production of OH⁻ plus WCl$_{4}$ by dissociative attachment of a free electron to vapor-phase WCl$_{4}$(OH) by B2GP-PLYP-D3(BJ)//ωB97X-D3(BJ) (remark: not checked against measurements) → reaction threshold energy from thermochemistry at 0 K 1.87 eV
gas-phase electron–TaH$_{2}$Cl$_{2}$ collision process yielding the TaHCl$_{2}$⁺ fragment ion, a neutral H atom and 2 free electrons by r2SCAN-D4//ωB97X-D3(BJ) (remark: not checked against measurements) → reaction threshold energy from thermochemistry at 0 K 10.70 eV
dissociative attachment process e + Si$_{2}$H$_{5}$Cl → H + SiH$_{2}$ClSiH$_{2}$⁻ in the gas phase, parent molecule: chlorodisilane by ωB97M-V//ωB97X-D3(BJ) (remark: not checked against measurements) → reaction threshold energy from thermochemistry at 0 K 1.53 eV
dissociative ionisation of gas-phase B$_{2}$(OH)$_{4}$ by electron impact, giving B(OH)$_{2}$⁺, neutral B(OH)$_{2}$ and 2 outgoing electrons, parent molecule: tetrahydroxydiboron by ωB97M-V//ωB97X-D3(BJ) (remark: not checked against measurements) → reaction threshold energy from thermochemistry at 0 K 11.10 eV
dissociative electron attachment to gas-phase NiHI yielding H⁻ and NiI by ωB97M-V//ωB97X-D3(BJ) (remark: not checked against measurements) → reaction threshold energy from thermochemistry at 0 K 1.36 eV
gas-phase dissociative electron attachment e⁻ + SiMe(NHMe) → SiMe⁻ + NHMe by B2GP-PLYP-D3(BJ)//ωB97X-D3(BJ) (remark: not checked against measurements) → reaction threshold energy from thermochemistry at 0 K 3.53 eV
gas-phase ion-pair process e⁻ + W(NH$_{2}$)$_{2}$ → W(NH$_{2}$)⁺ + NH$_{2}$⁻ + e⁻ by PBE0-D3(BJ)//ωB97X-D3(BJ) (remark: not checked against measurements; a ground state's spin is unsure) → reaction threshold energy from thermochemistry at 0 K 10.20 eV
dipolar dissociation (DD) channel e⁻ + GaCl(OH) → Cl⁻ + [Ga(OH)]⁺ + e⁻ (gas phase) by r2SCAN-D4//ωB97X-D3(BJ) (remark: not checked against measurements) → reaction threshold energy from thermochemistry at 0 K 8.29 eV